Simulation summary

When Te_Se (2-fold site) in a sheet of S₂Se₂SnW (doped with 8.33% tellurium) is calculated with BEEF-vdW, the near-Fermi-level density of states (DOS, window half-width ≈ 0.4 eV) is 0.381 states/eV per atom. When Ir_Co (next to 9 Co and 3 Cu) in Co₃Cu₄Ni₃ in P3m1 (doped with 16.7% iridium) is calculated with HSE12s (remark: doubtful: the cells may be in different spin or electronic states, so their differences needn't come from the stated change), the near-Fermi-level density of states (DOS, window half-width ≈ 0.4 eV) is 0.303 states/eV per atom, the near-E_F spin polarization is -23.84 %, the cell spin magnetic moment is 16.84 μ_B and the highest spin moment of any atom is 2.253 μ_B. We ran optPBE-vdW on neutral V_W in Cr₂W in Fd3̄m (24-atom supercell) and found that its near-Fermi-level density of states (DOS, window half-width ≈ 0.4 eV) is 1.106 states/eV per atom. We ran r2SCAN+SOC on AgIn₃Ti₁₂ in P4/mmm and found that its near-Fermi-level density of states (DOS, window half-width ≈ 0.4 eV) is 1.250 states/eV per atom.